{"compound": "an O vacancy near the interface of SiO2 on Si3N4", "system": "5.2 Å into the amorphous SiO2 from interface 2, at a site bonded to 2 Si", "method": "r²SCAN", "remark": "one site in one model; shallow levels aren't counted", "Fermi-level-independent charge state in the band gap of amorphous Si3N4 [e]": 0.00}